Simulation summary

HSE06 on r2SCAN geometries predicts that an O atom (bonded to 4 In; 3.60 Å from the defect) at two interstitial H from a split H2 (charge 0; as one H on metal and a hydroxyl; the metals nearest to either H are In at 1.7 Å, In at 2.7 Å, In at 2.8 Å, In at 2.9 Å and In at 3.2 Å) in amorphous In2O3 (remark: such values missed their lab check; a learned potential made the glass; includes a lasting rearrangement of the glass) has a ¹⁷O quadrupole coupling C_Q (eQV_zz/h) of -3.11 MHz.
r2SCAN gives Bi on Ti's site in anatase TiO2 [I41/amd] (net spin 1 μB at charge 0 and 0 μB at charge -1) (remark: one charge is never the lowest (negative U)) a mass-weighted structural difference ΔQ = (Σ mi ΔR_i²)^½ between charge states 0 and -1 of 1.43 amu^½ Å and a maximum atomic displacement between charge states 0 and -1 of 0.11 Å.
PBEsol on HSE06 geometries predicts that Mg on Hf's site next to interstitial Li in monoclinic HfO2 [P21/c] (charge 0, spin 1/2, about C1 symmetry, nucleus: O with 1 Li at 1.97 Å and 3 Hf at 2.08 to 2.25 Å, 2.63 Å from the atom with the most spin) (remark: this charge is never the stable one; the sign means little, as η is near 1) has a ¹⁷O quadrupole coupling constant of 1.66 MHz.
r2SCAN+rVV10 gives a single Co adatom on Ta(110) under 3% of biaxial compression (remark: functionals disagree on its spin) a nearest-neighbor Ta distance at the saddle point of the minimum-barrier hop of 2.43 Å, a Δz from the clean surface's topmost atom, at the saddle point of the hop with the lowest activation energy of 1.89 Å, a Bader charge at the saddle point for the most favorable hop of -0.41 e and a magnitude of the adatom's Hirshfeld magnetic moment (spin only) at the easiest hop's transition state of 1.86 μ_B.
ωB97M-V//ωB97X-D3(BJ) predicts that the gas-phase silylation Rh(hfac)(CO)2 + SiHCl3 → Rh(SiCl3)(CO)2 + Hhfac (Hhfac: hexafluoroacetylacetone (enol), hfac: hexafluoroacetylacetonate) (remark: not checked against measurements) has a singlet TS enthalpy at 298 K with respect to the isolated reactants (step 2 of 2) of 85.5 kJ mol⁻¹.
LAK ΔSCF on r2SCAN geometries gives an O atom (neighbours Zn at 1.91 Å (which has 4 O), In at 2.12 Å (5 O), In at 2.13 Å (6 O), In at 2.52 Å (4 O); 3.52 Å from the defect) at an O vacancy holding one H (charge -1; as H on metal; the missing O was bonded to 3 In; nearest metals In at 2.1 Å, In at 2.2 Å, In at 2.3 Å, Zn at 3.1 Å and Zn at 3.2 Å) in amorphous In-Zn oxide (In:Zn = 1:1) (remark: not checked against measurements; a learned potential made the glass; it may ionize in a larger cell; metals trap two of the electrons, and in HSE06 such forms are almost never as stable as charge +1; without the cell's charged background, about 0.2 eV higher per unit of positive charge) a XPS chemical shift ΔEb of the O 1s level relative to its mean in the defect-free film of -0.35 eV.
HSE06 gives a P-for-Te substitution in zinc-blende cadmium telluride (charge-state-specific ground-state geometry) (remark: not checked against measurements) a formation energy relative to the unstrained crystal at -1.5% hydrostatic volume strain, charge -1, Fermi energy at the valence band edge of -89 meV, a formation energy relative to the unstrained crystal at +1.5% hydrostatic volume strain, charge -1, Fermi energy at the valence band edge of 84 meV, a change in defect formation energy at -2% biaxial strain in the (001) plane for charge state -1, with the Fermi level at the VBM of -137 meV, a change in defect formation energy at +2% biaxial strain in the (001) plane for charge state -1, with the Fermi level at the VBM of -11 meV, a formation energy relative to the unstrained crystal at -1% strain under [110] uniaxial stress, charge -1, Fermi energy at the valence band edge of -60 meV and a formation energy relative to the unstrained crystal at +1% strain under [110] uniaxial stress, charge -1, Fermi energy at the valence band edge of -4 meV.
r2SCAN on HSE06 geometries gives a Sb-for-N substitution in wurtzite aluminum nitride (charge +3, spin 3/2, about C3v symmetry, nucleus: N with 4 Al at 1.83 to 1.92 Å, 3.17 Å from the atom with the most spin, mean of 6 alike) (remark: the ground state is unsure; the sign means little, as η is near 1) a ¹⁴N nuclear quadrupole coupling constant of -0.32 MHz.
r2SCAN+rVV10//rev-vdW-DF2 predicts that the elementary step HCHO* → CH2* + O* on Ir(111) precovered with 1.9 cyclopentadienyl groups per nm² (supercell area of 1.61 nm²) (remark: not checked against measurements; an adsorbed state may be short-lived; the layer has a lower arrangement that the search missed) has an energy of reaction with all species adsorbed separately of -0.19 eV.
PBEsol gives the band of the symmetric W-F stretch of F bonded to Ru and W (one mode per cell) at the reacting site after the step WF6 → WF5* + F* on bare Ru(0001) (1.0 nm² cell) (remark: the product may have lower forms) a mean bond distance of the stretching bonds of 1.970 Å.
r2SCAN+rVV10 gives a free-standing (101) film of 8 cation layers cut from polar orthorhombic (Pca21) Hf0.5Zr0.5O2 (polar axis c, Hf and Zr in alternate planes, with 1 HF taken up on each face per 37 Å² cell) (remark: not checked against measurements; it may have no barrier to the lower form; only metastable) a ⟨d(F–cation)⟩ for F bound to 1 cation, positive polar face of 1.95 Å, a mean Bader partial charge of F with 1 cation nearest neighbour(s) at the polarisation's positive face of -0.74 e, a mean d(M–O_3c) at the P⁺ surface of 2.12 Å, a ⟨q_Bader⟩ of O_3c at the positive polar surface of -1.30 e, an average cation–OH bond length for 2-fold coordinated OH on the positive polar surface of 2.20 Å and an avg. Bader partial charge of OH (bound to 2 cations, positive polar surface) of -0.69 e.
PBEsol on r2SCAN+rVV10 geometries gives a freestanding (001)-oriented film of GeO2 in the α-PbO2 structure (Pbcn, 6 cation layers thick) (indexing cell: 4.3 × 5.3 × 4.8 Å, adsorbates: none) (remark: not checked against measurements) a surface formation energy (mean of both faces) of 1.23 J/m2 and a ΔE vs. bulk rutile (P42/mnm) of 390.9 meV per cation.